Calculated properties

At the SCAN level, ordered V5Sn1.5Si1.5 [P-62m, no. 189] (-3.6% biaxial strain in (10-10), no Poisson relaxation) shows a density of states N(E) averaged over approximately E_F ± 0.4 eV of 0.709 states/eV per atom.

At the WC level, NiPtSi [F-43m, no. 216] shows a density of states N(E) averaged over approximately E_F ± 0.2 eV of 0.623 states/eV per atom and a mean magnitude of the group velocity on the Fermi surface of 6.545 10⁵ m/s.

At the GGA-PBEsol level, GaTlZnO4 [R3m, no. 160] (at p = 4.5 GPa) shows a lattice constant a of 3.353 angstrom, a c-axis length of 25.77 angstrom, a density of 8.012 g/cm^3, a mean nearest-neighbor separation of 1.982 angstrom, a distance from thallium to the closest atom in its first coordination shell of 2.240 angstrom and a longest Tl–neighbour distance in the first coordination sphere of 2.257 angstrom.

At the GGA-PBE level, ordered CoS0.5Se0.5 [C222, no. 21] (lattice fixed to that of Fe2SSe) shows a density of states N(E) averaged over approximately E_F ± 0.4 eV of 1.029 states/eV per atom and a maximum local spin moment of 1.516 Bohr magnetons.

At the GGA-PBEsol level, Ru2MoTi [P4/mmm, no. 123] shows a formation energy from the elements of -0.26 eV per atom.

According to SevenNet-l3i5 (machine-learned potential), SnPdCu6 [P4/mmm, no. 123] (remark: without LO-TO splitting) has a highest phonon wavenumber at q = 0 (without LO–TO splitting) of 224 cm-1.

At the PET-OMAD-S (machine-learned potential) level, ordered CdS0.25Se0.25Te0.5 [Pm, no. 6] (remark: without LO-TO splitting) shows a highest phonon wavenumber at q = 0 (without LO–TO splitting) of 261 cm-1.

According to GGA-PBE, orthorhombic nickel monogermanide (-1.5% [100] uniaxial strain) has a density of states N(E) averaged over approximately E_F ± 0.2 eV of 0.329 states/eV per atom, a strain-induced change in total energy of 1.587 meV/atom and an applied uniaxial stress (σ > 0 for tension) of -2.094 GPa.

According to GGA-PBE, Pt2NCl [P42, no. 77] has an atomic volume of 21.0 Å^3/atom.

At the MACE-MPA-0 (machine-learned potential) level, Fe2Co3Ni3 [P-4m2] shows an atomic volume of 11.3 Å^3/atom.

According to HSE06@PBE, zinc silicon nitride (ZnSiN2) [P3m1, no. 156] (+3% biaxial strain in (11-20), no Poisson relaxation) has a calculated minimum direct band gap of 1.667 eV.

At the r²SCAN level, a 2D slab of ordered Hf0.8Zr0.2Se2 (isotropic in-plane strain of +1.2%) shows a mean nearest-neighbor separation of 2.680 angstrom, a thickness d from the bottommost to the topmost atom of 3.075 angstrom, a distance from hafnium to the closest atom in its first coordination shell of 2.677 angstrom and a longest Hf–neighbour distance in the first coordination sphere of 2.683 angstrom.